HfSn2SiO8 (Immm) by r2SCAN meta-GGA -> density 7.118 g/cm³, mean distance to the nearest neighbour 1.907 Å, lattice constant a 6.156 Å, lattice constant b 6.532 Å, lattice constant c 6.636 Å, mean distance from Sn to its 6 nearest neighbours 2.059 Å
BiSbV2O8 (I-4) by HSE06 hybrid DFT -> density 6.289 g/cm³, mean distance to the nearest neighbour 1.826 Å, lattice constant a 5.075 Å, lattice constant c 11.49 Å, mean distance from Bi to its 8 nearest neighbours 2.443 Å, mean distance from Sb to its 8 nearest neighbours 2.406 Å
Mn3SnC (Cmcm, orthorhombic) by GGA-PBEsol -> density 8.009 g/cm³, mean distance to the nearest neighbour 2.082 Å, lattice constant a 2.953 Å, lattice constant b 10.40 Å, lattice constant c 7.977 Å, mean distance from C to its 6 nearest neighbours 1.960 Å
La3YCo2In2 (Cm) by r2SCAN meta-GGA -> density 6.687 g/cm³, mean distance to the nearest neighbour 2.636 Å, lattice constant a 15.38 Å, lattice constant b 3.802 Å, lattice constant c 7.272 Å, β of the conventional cell 95.05 °
Au2FeCoF12 (P-1, triclinic) by r²SCAN+rVV10 -> density 5.907 g/cm³, mean distance to the nearest neighbour 1.891 Å, lattice constant a 5.184 Å, lattice constant b 5.604 Å, lattice constant c 7.357 Å, mean distance from Co to its 2 nearest neighbours 1.757 Å
Ta4NbAu (Amm2, orthorhombic) by r2SCAN meta-GGA -> density 15.84 g/cm³, mean distance to the nearest neighbour 2.802 Å, lattice constant a 3.402 Å, lattice constant b 4.634 Å, lattice constant c 13.49 Å, mean distance from Nb to its 8 nearest neighbours 2.833 Å
CdZnSiGeAs4 (I-4, tetragonal) by r2SCAN meta-GGA -> density 5.153 g/cm³, mean distance to the nearest neighbour 2.426 Å, lattice constant a 5.781 Å, lattice constant c 11.15 Å, mean distance from Si to its 4 nearest neighbours 2.375 Å, mean distance from Ge to its 4 nearest neighbours 2.438 Å
Mg6AgAl (Fmmm) by GGA-PBEsol -> density 2.856 g/cm³, mean distance to the nearest neighbour 2.963 Å, mean distance from Al to its 12 nearest neighbours 2.975 Å
Ti3V5Cr16 (P-43m, cubic) by r2SCAN meta-GGA -> density 6.766 g/cm³, mean distance to the nearest neighbour 2.496 Å, lattice constant a 6.708 Å, mean distance from Ti to its 16 nearest neighbours 2.816 Å, mean distance from V to its 16 nearest neighbours 2.810 Å
Ca6HfSe8 (Fm-3m, cubic) by r2SCAN meta-GGA -> density 4.265 g/cm³, mean distance to the nearest neighbour 2.835 Å, lattice constant a 11.78 Å, mean distance from Se to its 5 nearest neighbours 2.916 Å
Hf3ScZn2Al6 (R3m) by r2SCAN meta-GGA -> density 7.146 g/cm³, mean distance to the nearest neighbour 2.744 Å, lattice constant a 5.270 Å, lattice constant c 25.31 Å, mean distance from Sc to its 16 nearest neighbours 3.111 Å, mean distance from Hf to its 16 nearest neighbours 3.101 Å
BaSrAgB2S6 (Cm, monoclinic) by r2SCAN meta-GGA -> density 3.669 g/cm³, mean distance to the nearest neighbour 2.101 Å, lattice constant a 11.79 Å, lattice constant b 6.265 Å, lattice constant c 7.338 Å, β of the conventional cell 114.1 °